{"compound": "gas-phase reaction HfCpCl3 + Si(OH)(OSiH3)3 → Hf(OSi(OSiH3)3)Cl3 + CpH", "system": "second reactant: a molecular model of a lone silanol; surface modeled: silica", "method": "PW6B95-D3(BJ)//ωB97X-D3(BJ)", "remark": "not checked against measurements", "ΔH_r(T = 298 K) [kJ/mol]": 5.9}
{"compound": "the gas-phase reaction Al(iBu)3 + H2O → Al(iBu)2(OH) + isobutane", "method": "r2SCAN-D4//PBE0-D3(BJ)", "remark": "not checked against measurements", "298 K reaction enthalpy [kJ/mol]": -149.1}
{"compound": "gas-phase reaction SiCl(CH3)3 → C2H6 + SiClCH3", "method": "ωB97M(2)//PBE0-D3(BJ)", "remark": "not checked against measurements", "ΔH_r(T = 298 K) [kJ/mol]": 247.8}
{"compound": "the gas-phase reaction SiH2I2 → SiH2I + I", "method": "RPBE//PBE0-D3(BJ)", "remark": "not checked against measurements", "ΔH_r(T = 298 K) [kJ/mol]": 261.9}
{"compound": "gas-phase reaction CHCOH → CHCO + H", "method": "ωB97M(2)//PBE0-D3(BJ)", "ΔH_r(T = 298 K) [kJ/mol]": 298.5}
{"compound": "the gas-phase reaction WI6 + H2O → WI5(OH) + HI", "method": "ωB97M(2)//PBE0-D3(BJ)", "remark": "not checked against measurements", "298 K reaction enthalpy [kJ/mol]": -1.1}
{"compound": "the gas-phase reaction Al(N(CH3)2)2(dmap) → Al(CH3N(CH3)CH2CH(CH2)O)(N(CH3)2) + HN(CH3)2", "system": "dmap: 1-dimethylamino-2-propoxide", "method": "ωB97M(2)//PBE0-D3(BJ)", "remark": "not checked against measurements", "ΔH_r(T = 298 K) [kJ/mol]": 203.9}
{"compound": "gas-phase reaction PF3 → PF2 + F", "method": "CCSD(T)//PBE0-D3(BJ)", "ΔH_r(T = 298 K) [kJ/mol]": 546.3}
{"compound": "gas-phase reaction Hf(CH3O)3Cp + cyclo[OSiH2OSiH2OSiH2] → Hf(OSiH2OSiH2OSiH2(cyclo[CHCHCHCHCH]))(CH3O)3", "system": "second reactant: a molecular model of a siloxane ring of three Si; surface modeled: silica", "method": "PW6B95-D3(BJ)//ωB97X-D3(BJ)", "remark": "not checked against measurements; the new group bends back onto the metal, which a surface may not allow", "ΔH_r(T = 298 K) [kJ/mol]": 34.0}
{"compound": "gas-phase reaction MoOF4 + Si(OH)(OSiH3)3 → MoO(OH)F3 + SiF(OSiH3)3", "system": "second reactant: a molecular model of a lone silanol; surface modeled: silica", "method": "r2SCAN-D4//ωB97X-D3(BJ)", "remark": "not checked against measurements", "ΔH_r(T = 298 K) [kJ/mol]": -15.7}
{"compound": "gas-phase reaction ZrCl3(OiPr) → ZrHCl3 + Me2CO", "method": "r2SCAN-D4//PBE0-D3(BJ)", "remark": "not checked against measurements", "298 K reaction enthalpy [kJ/mol]": 260.5}
{"compound": "the gas-phase abstraction MoF5 + CH3 → MoF4 + CH3F", "method": "PBE0-D3(BJ)//ωB97X-D3(BJ)", "remark": "the same calculation in ωB97M-V missed its lab check on transition metals' reaction enthalpies", "ΔH_r(T = 298 K) [kJ/mol]": -72.3}
{"compound": "gas-phase reaction Cu(dmap)2 → CuH(dmap) + CH3N(CH3)CH2C(CH3)O", "system": "dmap: 1-dimethylamino-2-propoxide", "method": "r2SCAN-D4//PBE0-D3(BJ)", "remark": "not checked against measurements", "ΔH_r(T = 298 K) [kJ/mol]": 199.1}
{"compound": "gas-phase reaction BiH2(OH) → BiH + H2O", "method": "ωB97M-V//PBE0-D3(BJ)", "remark": "not checked against measurements; spin-orbit coupling is treated only roughly", "298 K reaction enthalpy [kJ/mol]": -8.9, "ΔG_rxn at 298 K and 1 bar [kJ/mol]": -44, "ΔG_rxn at 500 K and 1 bar [kJ/mol]": -68, "ΔG_rxn at 700 K and 1 bar [kJ/mol]": -91}
{"compound": "gas-phase reaction Ga(NEtMe)3 + H2O → Ga(NEtMe)2(OH) + HNEtMe", "method": "PBE0-D3(BJ)", "remark": "not checked against measurements", "298 K reaction enthalpy [kJ/mol]": -26.9, "ΔS_rxn at 298 K and 1 bar [J/(mol K)]": 43}
{"compound": "the gas-phase reaction Hf(CH3O)(MeCp)2(CH3) + Si(OH)(NH2)3 → Hf(OSi(NH2)3)(MeCp)2(CH3) + CH3OH", "system": "second reactant: a molecular model of a silanol on nitride; surface modeled: silicon nitride", "method": "ωB97M-V//ωB97X-D3(BJ)", "remark": "not checked against measurements", "ΔH_r(T = 298 K) [kJ/mol]": -28.0, "molar Gibbs energy change on reaction at 100 °C and a pressure of 1 bar [kJ/mol]": -16.6, "molar Gibbs energy change on reaction at 200 °C and a pressure of 1 bar [kJ/mol]": -13.1, "molar Gibbs energy change on reaction at 300 °C and a pressure of 1 bar [kJ/mol]": -9.3, "molar Gibbs energy change on reaction at 400 °C and a pressure of 1 bar [kJ/mol]": -5.5}
{"compound": "gas-phase ligand-exchange reaction RhCl3 + AlH3 → RhHCl2 + AlH2Cl", "method": "PBE0-D3(BJ)//ωB97X-D3(BJ)", "remark": "not checked against measurements; a ground state's spin is unsure", "ΔH_r(T = 298 K) [kJ/mol]": -188.4}
{"compound": "gas-phase reaction Al(CH3O)Cl2 → Al(CH3O)Cl + Cl", "method": "PBE0-D3(BJ)", "remark": "not checked against measurements", "ΔH_r(T = 298 K) [kJ/mol]": 475.5, "ΔS_rxn (298 K, 1 bar) [J/(mol K)]": 134}
{"compound": "gas-phase reaction AlH2(dmap) → AlH(CH3N(CH2)CH2CH(CH3)O) + H2", "system": "dmap: 1-dimethylamino-2-propoxide", "method": "rev-vdW-DF2//PBE0-D3(BJ)", "remark": "the same calculation in ωB97M-V missed its lab check", "ΔH_r(T = 298 K) [kJ/mol]": 104.7}
{"compound": "gas-phase reaction GaCl2(O2CH) → GaHCl2 + CO2", "method": "r2SCAN-D4//PBE0-D3(BJ)", "remark": "not checked against measurements", "298 K reaction enthalpy [kJ/mol]": 72.6}
{"compound": "reaction of Ta(CH3)3Cl2 with SiH4 to form Ta(SiH3)(CH3)3Cl and HCl in the gas phase", "method": "CCSD(T)//ωB97X-D3(BJ)", "remark": "not checked against measurements", "ΔH_r(T = 298 K) [kJ/mol]": 180.0}
{"compound": "gas-phase reaction Mo(cyclo[CH2CHCHCHCHCHCH])(CO)2 + cyclo[NHSiH2NHSiH2] → MoH(cyclo[CH2CHCHCHCHCHCH])(cyclo[NSiH2NHSiH2])(CO)2", "system": "second reactant: a molecular model of a silazane ring of two Si; surface modeled: silicon nitride", "method": "PW6B95-D3(BJ)//ωB97X-D3(BJ)", "remark": "not checked against measurements; a structure keeps a stray imaginary mode", "ΔH_r(T = 298 K) [kJ/mol]": -47.2}
{"compound": "gas-phase reaction AlCl → Al + Cl", "method": "r2SCAN+rVV10//PBE0-D3(BJ)", "remark": "not checked against measurements", "ΔH_r(T = 298 K) [kJ/mol]": 501.5}
{"compound": "the gas-phase reaction Ge(NEt2)4 → Ge(NHEt)(NEt2)3 + C2H4", "method": "r2SCAN-D4//PBE0-D3(BJ)", "remark": "not checked against measurements", "298 K reaction enthalpy [kJ/mol]": 74.5}